- Zr<sub>2</sub>TiHfN<sub>4</sub> (I4/mmm): HSE06 hybrid DFT computed E<sub>gap</sub> 0.0 eV
- YNb<sub>2</sub>Ge<sub>2</sub> (I4/mmm), fixed YV<sub>2</sub>Ge<sub>2</sub> cell: r2SCAN meta-GGA computed E<sub>gap</sub> 0.0 eV
- Ta<sub>2</sub>NiIrPt<sub>2</sub>Zn<sub>2</sub> (C222), (001) biaxial strain, ε = +1.6%: r2SCAN+rVV10 computed E<sub>gap</sub> 0.0 eV
- Y<sub>4</sub>SnN<sub>2</sub>S (P-6m2): r2SCAN meta-GGA computed E<sub>gap</sub> 0.0 eV
- InB4NSb4 (R3m): SG4 computed E<sub>gap</sub> 0.0 eV
- TiCu<sub>2</sub>Ge (P4/mmm): rev-vdW-DF2 computed E<sub>gap</sub> 0.0 eV
- CsKBrI (R3m), +2% strain applied along the [0001] axis: PBEsol+SOC computed E<sub>gap</sub> 3.3 eV
- VSi<sub>2</sub> (P6<sub>2</sub>22), fixed HfSi<sub>2</sub> cell: HSE06 hybrid DFT computed E<sub>gap</sub> 0.0 eV
- ScGaAlN<sub>3</sub> (I4mm), (110) biaxial strain, ε = +1.5%: PBE0 computed E<sub>gap</sub> 2.8 eV
- CaLa<sub>2</sub>TiO<sub>6</sub> (C2/m): HSE06 hybrid DFT computed E<sub>gap</sub> 4.8 eV
- Pd<sub>3</sub>O<sub>8</sub> (R-3), fixed Ni<sub>3</sub>O<sub>8</sub> cell: HSE06 hybrid DFT computed E<sub>gap</sub> 0.0 eV
- Y<sub>2</sub>Ni<sub>2</sub>GeSi (P-6m2): HSE06 hybrid DFT computed E<sub>gap</sub> 0.0 eV